Ta3Al5 (Pmmm); PBEsol; lowest q = 0 optical phonon frequency ν_opt (minus sign if imaginary) 106.6 cm⁻¹; electron-phonon mass enhancement parameter λ 0.474; mean free path l_e of conduction electrons at room temperature 5.834 nm